Simulation summary

Compound, Space group, Case, Theory, Magnetic ions' share of the states at the poorer edge of that gap [%]
As2Mn3O2Sr2, I4/mmm, "double counting: following, kelvin: 600", PBEsol+DMFT at 600 K, 34